Computed values

1. Li4Y3VO8 [C2]: r2SCAN+U electron density of states mass 17 m_e, effective density of conduction states at 300 K 1.7e+21 per cm³, distance to the next conduction band of its spin 1.10 eV, hole mass 26 m_e, hole density of states mass 13 m_e, effective density of valence states at 300 K 1.1e+21 per cm³